At the HSE level, NbPtGe (Pnma) (r2SCAN-optimized geometry with lattice parameters b < a < c) shows a mean Fermi velocity of 3.76 ×10⁵ m/s.